Simulation summary

* Pt6CoPdSi8 (Pm): DFT (PBEsol) volume 14.4 Å³/atom
* trigonal Sc2InN3 (P-3m1, No. 164), neutral Sc-on-In antisite (Sc_In), 36-atom cell: hybrid DFT (HSE06) theoretical widest gap near the Fermi level 1.618 eV, theoretical gap between filled and empty levels 1.618 eV
* monoclinic GeSiN2O (010) (Cm, No. 8), 8.9 Å film: WC ionization energy 6.57 eV
* Pb2HfTiO6 (Pmm2), F substituting for O (next to 1 Hf), 16.7% F: vdW-DF-cx theoretical widest gap near the Fermi level 2.360 eV, theoretical gap between filled and empty levels 0.000 eV
* δ1-MoN (11-20), 4.3 Å film: DFT (r2SCAN) work function 4.06 eV; vs expt.: MoN (phase not stated): work function = 5.33 eV (capacitor top electrode material)
* monoclinic Sc2In3AlN6 (P2/m, No. 10): DFT (r2SCAN) volume 11.6 Å³/atom
* Mg6SnAs (Amm2), Ag substituting for Mg (next to 10 Mg and 2 Sn), 16.7% Ag: DFT (PBEsol) lattice constant a 4.990 Å, lattice constant b 6.000 Å, lattice constant c 11.01 Å, mean distance from the doped site to its 12 nearest neighbours 3.069 Å, change in volume per atom -6.402 %
* orthorhombic AlPb2TaO6 (Pmm2, No. 25): AM05 theoretical widest gap near the Fermi level 1.403 eV, theoretical gap between filled and empty levels 1.403 eV
* tetragonal ordered Sn0.2Si0.8C (I-4, No. 82), neutral C-on-Si antisite (C_Si), 40-atom cell, from the pure elements: DFT-LDA (remark: doubtful: it includes the strain energy of another functional's geometry) defect formation energy 4.14 eV
* monoclinic Pt3TeS3Se2 (Cm, No. 8), neutral Se vacancy (V_Se) (site 2 of 2), 27-atom cell, from the pure elements: DFT (PBE) (remark: doubtful: it includes the strain energy of another functional's geometry) defect formation energy 1.33 eV
* Pb4SnS5 (I4/mmm), (100) surface, 8.5 Å film: PET-OMAD-S (machine-learned potential) surface energy 0.33 J/m2
* monoclinic HfTaSe4 (P2/m, No. 10): PBE+D3(BJ) mean spacing of the layers 6.089 Å
* orthorhombic ordered Ge0.5Si0.5O2 (010) (P21212, No. 18), 7.0 Å film: DFT (PBE) electron affinity 4.47 eV
* orthorhombic ordered VTa0.5Nb0.5O4 (C222, No. 21): DFT (PBEsol) energy of formation -2.58 eV/atom
* monoclinic ordered Hf0.5Zr0.5O2 (010) (P21/m, No. 11), 5.4 Å film: DFT (PBEsol) ionization energy 6.61 eV
* GeTiO3, Ge-site Sb (Sb_Ge) in a sheet, 1 in 6: MACE-MPA-0 (machine-learned potential) substitution energy 0.34 eV
* L10 NiFe (110) (P4/mmm, No. 123), 3.5 Å film: DFT (PBEsol) net moment 1.78 μB/atom
* trigonal ordered In0.5Al0.5N (11-20) (P3m1, No. 156), 8.3 Å film: DFT-LDA (remark: doubtful: it includes the strain energy of another functional's geometry) surface energy 1.70 J/m2
* FeB-type TiSi (100) (Pnma, No. 62), 13.1 Å film: DFT (PBEsol) density of states within about 0.2 eV of the Fermi level 0.559 states/eV per atom
* monoclinic CdSnO3 (C2/m, No. 12): DFT (PBEsol) (remark: doubtful) mean electronic relative permittivity 5.125
* Heusler LiPd2Ga, neutral Ga vacancy (V_Ga), 32-atom cell, from the pure elements: DFT (PBEsol) defect formation energy 2.43 eV
* rhombohedral LaYAl2O6 (R32, No. 155), Al-site Pb (Pb_Al), 1 in 8: DFT (r2SCAN) net spin moment of the cell 1 μB, largest spin moment on one atom 0.240 μB
* Pb3C2Ge (P3m1), (11-20) surface, 7.8 Å film: DFT (r2SCAN) work function 4.20 eV
* PbTaSi2C2Ge2 (P2): PET-MAD-S 1.6 (machine-learned potential) energy of formation 0.46 eV/atom
* CsCl-type CoFe (110), 11.9 Å film: DFT-LDA work function 4.95 eV
* trigonal ordered Cd0.25Zn0.75S (11-20) (P3m1, No. 156), 3.9 Å film: DFT (PBE) surface energy 0.26 J/m2
* monoclinic CoCu2 (100) (C2/m, No. 12), 18.4 Å film: DFT (PBEsol) mean distance to the nearest neighbour 2.448 Å, distance between the film's outermost nuclei 16.40 Å, shortest distance between two atoms 2.374 Å
* monoclinic Sn3S2Se4 (C2/m, No. 12): SevenNet-0+D3(BJ) (machine-learned potential) volume 24.1 Å³/atom
* trigonal GeSi5 (11-20) (P3m1, No. 156), 3.9 Å film, hydrogen-capped: PW91 electron affinity 2.98 eV
* rhombohedral ordered Ge0.875Si0.125 (R3m, No. 160): GFN1-xTB (tight binding) theoretical gap between filled and empty levels 0.131 eV
* tetragonal TiGeSb (P4/nmm, No. 129), neutral Ge self-interstitial (Ge_i), 24-atom cell, from the pure elements: SevenNet-l3i5 (machine-learned potential) defect formation energy 2.92 eV
* tetragonal CsPbBr3 (100) (I4/mcm, No. 140), 16.2 Å film: DFT (PBEsol) mean distance to the nearest neighbour 3.037 Å, distance between the film's outermost nuclei 14.88 Å, shortest distance between two atoms 2.785 Å